- beta-gallia [C2/m], $\mathrm{Cu_{Ga}}$ center, charge 0, spin 1, on the Ga site with 6 O at a mean 2.00 Å, about Cs symmetry, nucleus: Ga with 6 O at 1.94 to 2.08 Å, 3.04 Å from the atom with the most spin, mean of 2 alike: PBEsol on HSE06 geometries (remark: the isotropic part lacks core polarization) isotropic ⁶⁹Ga hyperfine coupling a -15.0 MHz, axial ⁶⁹Ga hyperfine coupling b (A∥ = a + 2b) 0.58 MHz
- wurtzite GaN [P63mc], vacancy of Ga next to interstitial H, charge +1, spin 3/2, about Cs symmetry, nucleus: Ga with 4 N at 1.93 to 1.95 Å, 1.94 Å from the atom with the most spin: r2SCAN on HSE06 geometries (remark: a state with opposed spins is lower; the ground state is unsure; the isotropic part lacks core polarization; in a test radical the isotropic part was over 25% off the all-electron value) isotropic ⁶⁹Ga hyperfine coupling a -34.4 MHz, axial ⁶⁹Ga hyperfine coupling b (A∥ = a + 2b) -0.15 MHz
- InGaZnO$_4$ (IGZO) [P2/m], $\mathrm{V_{In}}$–$\mathrm{Si_{Ga}}$, Ga and Zn ordered in rows, charge -1, spin 1/2, on the In site with 6 O at a mean 2.19 Å, about C1 symmetry, nucleus: Ga with 5 O at 1.87 to 2.15 Å, 4.79 Å from the atom with the most spin: r2SCAN on HSE06 geometries (remark: the isotropic part lacks core polarization; in a test radical the isotropic part was over 25% off the all-electron value) isotropic ⁶⁹Ga hyperfine coupling a -8.67 MHz, axial ⁶⁹Ga hyperfine coupling b (A∥ = a + 2b) 0.32 MHz